BaScCu4 (P6/mmm) by DFT-PBE => density 5.90 g/cm³, decomposition energy (negative if stable) 30 meV/atom, energy of cohesion 3.49 eV per atom, electronic density of states at the Fermi level N(EF) 0.66 per eV per atom
SiO2: α-quartz with 1 O and 1 P added, and 1 Si removed, in charge state +1, structure 242c0b by our DFT code (PBEsol) => energy referenced to the starting point -2.19 eV
BaBeS2(110) surface (P21/c, #14) by r2SCAN+rVV10 => surface energy σ 0.57 J/m^2
BaLaS2 (R-3m, #166) by DFT-PBE => formation enthalpy -2.12 eV per atom
SrCaBe4As4 (P4/mmm) by r2SCAN+rVV10 => volume per atom 17.8 A^3/atom
Pd(111)-supported Pd3Au with an applied strain of −1% at 50 °C by RPBE energies in a Boltzmann average over cells with 0 to 3 CO => fractional coverage of CO 0.50 ML
PbThV2O8 (I-4) by DFT-r2SCAN => calculated smallest direct gap 2.78 eV
NdNiRuSb2 (P4/nmm, #129) by DFT-r2SCAN => formation enthalpy -0.65 eV per atom
LiSrBi (Pnma, #62) by HSE06+D3 => total magnetic moment per atom 0.00 Bohr magnetons per atom
0.7 µm of AlP, doped to 1e15 cm⁻³ by DFT-PBEsol => formation energy relative to the binaries 0.0 meV/atom
DyCoRu2B2 (Cmmm, #65) by DFT-r2SCAN => formation enthalpy -0.50 eV per atom
YFeRhSi2 (I-4m2, #119) by r2SCAN+rVV10 => volume per atom 15.4 A^3/atom
InGeI3 (Pna21, #33) by r2SCAN+rVV10 => formation enthalpy -0.37 eV per atom
WSi2O7 (P2, #3) by r2SCAN+rVV10 => total magnetic moment per atom 0.00 Bohr magnetons per atom
CsLiCl2 (P4/nmm) by DFT-r2SCAN => hole self-trapping energy 1.33 eV, separation between the STH level and the top of the valence band 3.46 eV
Li3SbSe4 (P-43m, #215) by the study of doping limits (r2SCAN+rVV10, against HSE06's band edges) => EF − EV at the p-type doping limit 0.67 eV, E_CBM − E_pin for n-type doping 0.33 eV, lower of the n-type and p-type doping limits 0.33 eV
CaHfPd2(110) surface (P4/mmm, #123) by DFT-r2SCAN => work function 3.32 eV
TlSbO3 (Fd-3m, #227) by r2SCAN+rVV10 => formation enthalpy -1.38 eV per atom
YCl3 (Cmcm) by DFT-HSE06 => calculated electronic band gap 4.84 eV
WS2: monolayer WS2 with 4 O added and 1 S removed, structure 36c43d by our DFT code (PBEsol) => energy referenced to the starting point -1.00 eV
HfZr2(10-12) surface (P-6m2, #187) by DFT-r2SCAN => surface energy σ 1.97 J/m^2
Sr3Cu2As2F2 (R-3m, #166) by DFT-r2SCAN => formation enthalpy -2.01 eV per atom
YInF6 (P-6, #174) by DFT-HSE06 => calculated smallest direct gap 7.31 eV
crystal of GaSb with zinc doping of 10^18.2 per cm³, thermally annealed at 350 °C following 400 °C growth at anion share 0.6 under hydrogen at 10^−3 bar by VASP (PBEsol with hybrid band edges) (remark: in holes, at the solubility limit) => log10 of the doping limit per cubic centimeter 20.01
barium in Al4Ga26In6N36 by HSE06 momentum matrix elements and transition energies => radiative capture coefficient for electrons 0.0611 10⁻¹³ cm³/s
VFeAs2 (P21/m, #11) by DFT-r2SCAN => volume per atom 15.2 A^3/atom
lutetium monosilicide(001) surface (Pnma, #62) by DFT-PBE => surface energy σ 1.37 J/m^2
K2Pd3Ga (P63/mmc, #194) by DFT-r2SCAN => formation enthalpy -0.23 eV per atom
LaTc2B2 (Fddd) by DFT-r2SCAN => max. atomic moment 0.44 μB, saturation magnetization 0.19 T, absolute value of the spin polarization at EF 0.0 %, energetic preference for ferromagnetism over the lowest-lying alternative ordering 17 meV per magnetic atom
half-Heusler HfCoSb(111) surface (F-43m, #216) by r2SCAN+rVV10 => semilocal ionization energy 4.67 eV, semilocal EA 3.37 eV
Lu5Pt2In (I4/mcm, #140) by DFT-r2SCAN => calculated electronic band gap 0.00 eV
Ir3P2 (P-4m2), (111) surface by DFT-r2SCAN => surface energy σ 1.39 J/m^2